{"compound": "Bi2SrTe2S2", "space_group": "R-3m", "method": "r2SCAN+rVV10", "V/N [A^3/atom]": 30.8}
{"compound": "NaAg3O2", "space_group": "Ibam", "method": "r2SCAN+rVV10", "net spin moment [μB/atom]": 0.00}
{"compound": "AgKTe", "space_group": "P63/mmc", "method": "DFT-PBE", "E_f [eV/atom]": -0.66}
{"compound": "GaZn2CuTe4", "space_group": "I-42m", "method": "r2SCAN+rVV10", "V/N [A^3/atom]": 27.5}